Computed values

We ran HSE06 on r2SCAN geometries on an O atom (bonded to 2 In, 1 Ga and 1 Zn; 2.95 Å from the defect) at interstitial H (charge +1; as a hydroxyl; nearest metals Zn at 2.3 Å, Ga at 2.5 Å, Ga at 2.6 Å, In at 2.6 Å and In at 2.9 Å) in amorphous In-Ga-Zn oxide (In:Ga:Zn = 2:1:3) (remark: such values missed their lab check; a learned potential made the glass) and found that its quadrupole coupling C_Q of ¹⁷O is 0.96 MHz.
We ran LAK on r2SCAN geometries on an O atom (bonded to 4 In; 3.15 Å from the defect) at an O vacancy holding two H (charge +2; as one H on metal and a hydroxyl; the missing O was bonded to 1 In and 2 Zn; nearest metals Zn at 1.7 Å, In at 2.1 Å, Zn at 2.5 Å, In at 3.4 Å and In at 3.5 Å) in non-crystalline In-Zn oxide of metal composition In:Zn = 2:1 (remark: such values missed their lab check; a learned potential made the glass) and found that its quadrupole coupling C_Q of ¹⁷O is -2.38 MHz.